crystal; case; theory; remark; result
OH-terminated m-HfO2(-111) (terminal OH: 2.3 nm⁻², bridging OH: 2.3 nm⁻²); "surface Hf atom (bonded to 6 O, and to N of the adsorbate; 1.8 Å below the adsorbate-free surface's top heavy atom) beside the adsorbed product of the step O-Hf(NEtMe)3* → O-HfH(NEtMe)2* + MeN=CHMe (earlier: Hf(NEtMe)4 binds at O-H and loses NEtMe as HNEtMe), coverage = 0.76/nm2"; PBEsol ΔSCF on r2SCAN+rVV10 geometries; "its lab check passed, but had no case like this; the product may have lower forms; less sure for a transition metal in a compound"; Hf 4f7/2 core-level shift with respect to the substrate line 0.01 eV
low-cristobalite SiO2 (101) facet terminated by single silanols at 4.9/nm²; "Hf atom (in HHfI2S; bonded to S and 2 I, and to 2 O of the surface) of the adsorbed product of the step O-HfI3* + H2S → O-HfI2(SH)* + HI (earlier: HfI4 binds at O-H and loses I as HI), coverage = 0.61/nm2"; HSE06 ΔSCF on r2SCAN+rVV10 geometries; "not checked against measurements; the product may have lower forms; less sure for a transition metal in a compound"; Hf 4f7/2 core-level shift with respect to Hf bound to 4 I atoms in gaseous HfI4 -0.57 eV